Computed values

- gaseous FeS⁻, sextet, anion of: iron monosulfide: B2GP-PLYP-D3(BJ)//ωB97X-D3(BJ) (remark: the quartet is spin-contaminated, so the true gap may differ much; a ground state's spin is unsure) electronic energy difference E(quartet) − E(sextet) 0.17 eV